Computed values

According to LAK on r²SCAN geometries, an O atom (bonded to 2 In and 1 Zn; 2.61 Å from the defect) at interstitial H (charge -1; as a hydroxyl; nearest metals Zn at 2.4 Å, In at 2.5 Å, Zn at 2.5 Å, Zn at 2.9 Å and Ga at 3.1 Å) in amorphous InGaZnO4 with a low mass density of 4.75 g cm⁻³ (remark: such values missed their lab check; a learned potential made the glass; metals trap two of the electrons, and in HSE06 such forms are almost never as stable as charge +1) has a quadrupole coupling C_Q of ¹⁷O of 5.92 MHz.